Calculated properties

- tetragonal Y2SbO2 in I4/mmm, no. 139: DFT-PBEsol theoretical energy gap 0.00 eV
- tetragonal sodium lithium sulfide NaLiS in P4/nmm, no. 129: DFT-PBEsol E_form -1.23 eV atom⁻¹